DFT results

Compound  Space group  Case  Functional  Remark  Maximum zone-center phonon frequency (no LO-TO splitting) [cm⁻¹]
S5 Se1 Sr6  C2/m  biaxial ε<sub>∥</sub> = +2.25%, (001) plane  DFT-r2SCAN  without LO-TO splitting  231